monoclinic TiMoWNiGe8 (space group Pm) by PBE → average distance d_avg from Mo to the 9 nearest atoms 2.698 Å, average distance d_avg from W to the 9 nearest atoms 2.671 Å
monoclinic TiMo3Ge8 (space group Pm) by PBEsol → average distance d_avg from Mo to the 9 nearest atoms 2.669 Å